First-principles data

Task: estimate the r2SCAN+D3(BJ) result for triclinic CaGe$_{2}$O$_{5}$.
Answer: mean electronic relative permittivity 3.545 and long-wavelength refractive index (mean over directions) 1.883